Simulation summary

HfPt<sub>2</sub>, (101) thin film, ~13 Å thick ({301} of the parent tetragonal lattice), outermost Pt replaced by Pd by DFT-HSE06 -> density of states within about 0.2 eV of the Fermi level 0.316 states/eV per atom
Ti2Ta, (10-11) film, about 9 Å thick, with Sc for the outermost Ti by DFT-HSE06 -> density of states within about 0.2 eV of the Fermi level 0.903 states/eV per atom
BaSr<sub>2</sub>Ga<sub>2</sub>Si<sub>2</sub> (Immm) by DFT-HSE06 -> density of states within about 0.2 eV of the Fermi level 0.240 states/eV per atom
Ti<sub>5</sub>Si(100) (Cmmm), 7.8-Å-thick slab by vdW-DF-cx -> density of states within about 0.2 eV of the Fermi level 1.310 states/eV per atom
MgFe<sub>6</sub>Ge<sub>4</sub>(10-11) (R-3m), 8.4-Å-thick slab by DFT-PBEsol -> density of states within about 0.2 eV of the Fermi level 0.930 states/eV per atom, spin polarisation near the Fermi level -37.38 %, largest spin moment on one atom 2.034 μB
SrPdIn (P-62m) by DFT-r2SCAN (remark: doubtful) -> density of states within about 0.2 eV of the Fermi level 0.510 states/eV per atom
Sr<sub>3</sub>RhN<sub>3</sub>(0001) (P6<sub>3</sub>/m), 10.5-Å-thick slab by DFT-r2SCAN -> density of states within about 0.2 eV of the Fermi level 0.877 states/eV per atom
CoPt<sub>2</sub>Cu(100) (I4/mmm), 5.7-Å-thick slab by DFT-r2SCAN -> density of states within about 0.2 eV of the Fermi level 0.810 states/eV per atom, spin polarisation near the Fermi level -45.15 %, largest spin moment on one atom 2.331 μB
La8AgCu2 (C2/m), (110) surface, 9.9 Å film by N12 -> density of states within about 0.2 eV of the Fermi level 1.617 states/eV per atom
Ru<sub>3</sub>Co<sub>2</sub>Cu (Amm2) by DFT-HSE06 -> density of states within about 0.2 eV of the Fermi level 0.544 states/eV per atom, spin polarisation near the Fermi level -10.70 %, largest spin moment on one atom 2.152 μB
AgCuAl (P21/m), (010) surface, 8.8 Å film by vdW-DF-C09 (remark: doubtful) -> density of states within about 0.2 eV of the Fermi level 0.332 states/eV per atom
TaGa<sub>2</sub>Al, (100) thin film, ~11 Å thick ({110} of the parent tetragonal lattice), outermost Al replaced by Sn by DFT-PBEsol -> density of states within about 0.2 eV of the Fermi level 0.411 states/eV per atom